First-principles data

Task: estimate the a mean-field microkinetic model on optB88-vdW//rev-vdW-DF2 (worse than guessing on published processes) result for thermal ALD of IrAl on Al/Ir-terminated IrAl(110) from Ir(C2H4)2Cp, then Al(CH3CH(CH2)CH3)3 (doses: 10 Pa for 2 s then 100 Pa for 10 s, with 5 s purges) (remark: this model missed its lab check; the model has no sink for the precursor's carbon, so any that stays limits growth; no growth of IrAl, with solid C favoured; that may be false, as this functional puts deposition too far uphill; not yet steady).
Answer: net number of Al atoms deposited per unit area per cycle at 400 °C 0.0078 atoms/nm² and net number of Ir atoms deposited per unit area per cycle at 400 °C 0.00 atoms/nm²

Q: What does a mean-field microkinetic model on rev-vdW-DF2 (worse than guessing on published processes) give for three-step thermal ALD of Al3Sc on the Al/Sc-terminated (111) surface of Al3Sc with ScBr3, Al(N(CH3)2)3 and H2 dosed in that order (doses: 10 Pa for 2 s then 100 Pa for 10 s then 100 Pa for 10 s, with 5 s purges) (remark: this model missed its lab check; saturation is unsure, as dense layers rebuild the surface; no growth of Al3Sc, with solid C favoured; that may be false, as this functional puts deposition too far uphill; not yet steady; growth may be false, as a reactant would probably just condense)?
A: The net number of Al atoms deposited per unit area per cycle at 200 °C is 0.00 atoms/nm², the net number of Sc atoms deposited per unit area per cycle at 200 °C is 0.00 atoms/nm², the net number of Al atoms deposited per unit area per cycle at 300 °C is 0.00 atoms/nm² and the net number of Sc atoms deposited per unit area per cycle at 300 °C is 0.00 atoms/nm².

Q: What does a mean-field microkinetic model on rev-vdW-DF2 (worse than guessing on published processes) give for thermal ALD of CuAl2 on Al-terminated θ-CuAl2(001) from Cu(dmap)2, then Al(CH3)2Cl, then H2 (doses: 10 Pa for 2 s then 100 Pa for 10 s then 100 Pa for 10 s, with 5 s purges, dmap: 1-dimethylamino-2-propoxide) (remark: this model missed its lab check; the precursor already loosens a ligand as it lands; the model has no sink for the precursor's carbon, so any that stays limits growth; saturation is unsure, as dense layers rebuild the surface; no growth of CuAl2, with solid C favoured; that may be false, as this functional puts deposition too far uphill; not yet steady)?
A: The net number of Al atoms deposited per unit area per cycle at 100 °C is 0.00 atoms/nm², the net number of Cu atoms deposited per unit area per cycle at 100 °C is 0.14 atoms/nm², the net number of Al atoms deposited per unit area per cycle at 200 °C is 0.00 atoms/nm² and the net number of Cu atoms deposited per unit area per cycle at 200 °C is 0.086 atoms/nm².

Q: What does a mean-field microkinetic model on RPBE//rev-vdW-DF2 (worse than guessing on published processes) give for thermal ALD of Al3Ta on Al-terminated Al3Ta(110) from TaF5, then AlH(CH3)2 (doses: 10 Pa for 2 s then 100 Pa for 10 s, with 5 s purges) (remark: this model missed its lab check; the cycles deposit an excess of the co-reactant's metal, off the film's composition; the amount may depend on the film's assumed reach; the co-reactant alone keeps depositing its own metal)?
A: The net number of Al atoms deposited per unit area per cycle at 400 °C is 280 atoms/nm² and the net number of Ta atoms deposited per unit area per cycle at 400 °C is 17 atoms/nm².

Q: What does a mean-field microkinetic model on rev-vdW-DF2 (worse than guessing on published processes) give for thermal ALD of NiAl on Al/Ni-terminated NiAl(110) from Ni(iPr-dad)2, then Al(CH3)3 (doses: 10 Pa for 2 s then 100 Pa for 10 s, with 5 s purges, iPr-dad: 1,4-diisopropyl-1,4-diazabutadiene) (remark: this model missed its lab check; the model has no sink for the precursor's carbon, so any that stays limits growth; the cycles deposit an excess of the co-reactant's metal, with solid C favoured; the co-reactant alone keeps depositing its own metal)?
A: The net number of Al atoms deposited per unit area per cycle at 400 °C is 48 atoms/nm² and the net number of Ni atoms deposited per unit area per cycle at 400 °C is 0.00 atoms/nm².

Task: estimate the a mean-field microkinetic model on RPBE//rev-vdW-DF2 (worse than guessing on published processes) result for thermal atomic layer deposition of RhAl on the Al/Rh-terminated RhAl(110) surface with [RhCl(PF3)2]2 followed by AlI3 and then H2 (doses: 10 Pa for 2 s then 100 Pa for 10 s then 100 Pa for 10 s, with 5 s purges) (remark: this model missed its lab check; growth from the precursor alone may be false; self-limited growth, off the film's composition).
Answer: net number of Al atoms deposited per unit area per cycle at 100 °C 0.00 atoms/nm², net number of Rh atoms deposited per unit area per cycle at 100 °C 2.9 atoms/nm², net number of Al atoms deposited per unit area per cycle at 200 °C 3.5 atoms/nm² and net number of Rh atoms deposited per unit area per cycle at 200 °C 6.0 atoms/nm²

Task: estimate the a mean-field microkinetic model on r2SCAN+rVV10//rev-vdW-DF2 (worse than guessing on published processes) result for thermal ALD of RuAl on Al-terminated RuAl(100) from Ru(Me-amd)2(CO)2, then Al(N(CH3)2)3, then H2 (doses: 10 Pa for 2 s then 100 Pa for 10 s then 100 Pa for 10 s, with 5 s purges, Me-amd: N,N'-dimethylacetamidinate) (remark: this model missed its lab check; depends on steps whose barriers are unknown; growth from the precursor alone may be false; the precursor already loosens a ligand as it lands; the model has no sink for the precursor's carbon, so any that stays limits growth; no growth of RuAl, with solid C favoured; that may be false, as this functional puts deposition too far uphill).
Answer: net number of Al atoms deposited per unit area per cycle at 100 °C 0.00 atoms/nm², net number of Ru atoms deposited per unit area per cycle at 100 °C 0.00 atoms/nm², net number of Al atoms deposited per unit area per cycle at 200 °C 0.00 atoms/nm² and net number of Ru atoms deposited per unit area per cycle at 200 °C 0.00 atoms/nm²

Task: estimate the a mean-field microkinetic model on rev-vdW-DF2 (worse than guessing on published processes) result for thermal ALD of Al3Ti on Al-terminated Al3Ti(110) from Ti(CH3)2Cp2, then Al(CH3)2Cl, then H2 (doses: 10 Pa for 2 s then 100 Pa for 10 s then 100 Pa for 10 s, with 5 s purges) (remark: this model missed its lab check; the model has no sink for the precursor's carbon, so any that stays limits growth; saturation is unsure, as dense layers rebuild the surface; no growth of Al3Ti, with solid TiC favoured; that may be false, as this functional puts deposition too far uphill).
Answer: net number of Al atoms deposited per unit area per cycle at 100 °C 0.00 atoms/nm² and net number of Ti atoms deposited per unit area per cycle at 100 °C 0.00 atoms/nm²